Calculated properties

Task: estimate the PET-OMat-S (machine-learned potential) result for Nb8Ag [I4/mmm] (remark: without LO-TO splitting).
Answer: maximum zone-center phonon frequency (no LO-TO splitting) 210 1/cm